DFT results

Within DFT (PBE), the (100) tetragonal Pt2Si2Y surface [P4/nmm] (film 8.4 angstroms in thickness) is found to have a mean nearest-neighbour distance of 2.535 Å, a film thickness t from the outermost nuclear positions of 6.605 Å and a shortest interatomic contact of 2.380 Å.

the (11-20) rhombohedral ordered Mg0.5Zn0.5O surface [R-3m] (film 6.0 angstroms in thickness) was studied in DFT (r2SCAN), where its mean nearest-neighbour distance equals 1.990 Å, its film thickness t from the outermost nuclear positions equals 4.458 Å and its shortest interatomic contact equals 1.970 Å.

the (110) cubic Fe surface [Im-3m] (film 13.6 angstroms in thickness) was studied in DFT (LDA), where its mean nearest-neighbour distance equals 2.366 Å, its film thickness t from the outermost nuclear positions equals 11.59 Å and its shortest interatomic contact equals 2.356 Å.

Within DFT (r2SCAN), the (100) surface of Ga3Al2AsSb4 [Imm2] (4.3 Å film) is found to have a mean nearest-neighbour distance of 2.551 Å, a film thickness t from the outermost nuclear positions of 3.103 Å and a shortest interatomic contact of 2.388 Å.

Within DFT (PBEsol), the (0001) hexagonal Na3P surface (film 13.2 angstroms in thickness) is found to have a mean nearest-neighbour distance of 2.878 Å, a film thickness t from the outermost nuclear positions of 11.61 Å and a shortest interatomic contact of 2.844 Å.

Within DFT (PBEsol), the (100) surface of orthorhombic NiGe [Pnma] (8.0 Å film) is found to have a mean nearest-neighbour distance of 2.349 Å, a film thickness t from the outermost nuclear positions of 7.210 Å and a shortest interatomic contact of 2.310 Å.

The (010) surface of HfZr2Ni3Al3 [Amm2] (11.9 Å film) was studied in DFT (PBE), where its mean nearest-neighbour distance equals 2.554 Å, its film thickness t from the outermost nuclear positions equals 10.49 Å and its shortest interatomic contact equals 2.458 Å.

Within DFT (PBE), the (110) tetragonal InN2Y surface [P4/mmm] (film 7.2 angstroms in thickness) is found to have a mean nearest-neighbour distance of 2.346 Å, a film thickness t from the outermost nuclear positions of 4.788 Å and a shortest interatomic contact of 2.308 Å.